1. amorphous In-Ga-Zn oxide (In:Ga:Zn = 1:2:1), O atom (bonded to 1 In and 2 Ga; 2.70 Å from the defect) at an O vacancy holding two H (charge 0; as two H on metals; the missing O was bonded to 2 Ga and 1 Zn; nearest metals Zn at 1.7 Å, Ga at 1.9 Å, Ga at 2.1 Å, Ga at 3.1 Å and Zn at 3.3 Å): r2SCAN (remark: such values missed their lab check; a learned potential made the glass) nuclear quadrupole coupling constant C_Q of ¹⁷O 5.63 MHz, quadrupole asymmetry parameter η 0.49